Computed values

1. Ir adatom on the Si-terminated IrSi(011) surface (MnP structure), most stable termination, unreconstructed: PBEsol (remark: the same calculation in r2SCAN missed its lab check on pure metals' adatoms; the perfect crystal would probably distort at 0 K; a lower path may exist; the crystal distorts easily, so it may depend on the cell; may not be converged with the cell's size) ΔEf + ΔEm for diffusive transport along [100], stoichiometric crystal at 300 °C 2.99 eV